## H-covered Si(001)-2×1, strained by +1.5% in its plane, neutral Pb atom on Si's site, 2.44 nm² cell
r²SCAN+rVV10 results
remark: this method missed its lab check
segregation energy from the ninth to the sixth atomic layer, negative if favourable: -0.02 eV